Simulation summary

Within EAM (force field), Pd5Co3Ti (Imm2, #44) is found to have a bulk modulus of 180 GPa.

Within HSE06, Al2Ga3Zr3 (Pmmm, #47) (+1.5% (100) biaxial strain) is found to have a density of states within about 0.2 eV of the Fermi level of 0.391 states/eV per atom, an energy relative to the unstrained cell of 3.473 meV/atom and a mean in-plane stress, positive in tension of 2.068 GPa.

Al5In2P5Sb2 (R3m, #160) was studied in r2SCAN, where its formation energy equals -0.43 eV/atom.

IrMn3 (Pm-3n, #223) was studied in r2SCAN (remark: not the ground state), where its net magnetic moment equals 3.04 μB/atom.

Within PBEsol, NaCl-type TbTe (+2% (110) biaxial strain) (remark: doubtful: the cells may be in different spin or electronic states, so their differences needn't come from the stated change) is found to have a strain normal to the (110) plane of -1.715 %.

Bi2In2Au5Co (P3m1, #156) was studied in WC (remark: doubtful: it includes the strain energy of another functional's geometry), where its formation energy equals 0.12 eV/atom.

Within mTASK, C10H4Cl2N2S (P-1, #2) (under 6 GPa) (remark: doubtful) is found to have a mean electron effective mass of 1.43 m_e.

Within PET-MAD-S 1.6 (machine-learned potential), In4GeSb2Se (I-42m, #121) is found to have a bulk modulus of 46 GPa.